Calculated properties

KMoO3(IO3) [P21/c], O 1s core level by DFT-HSE06 → core-level binding energy referenced to the VBM 526.86 eV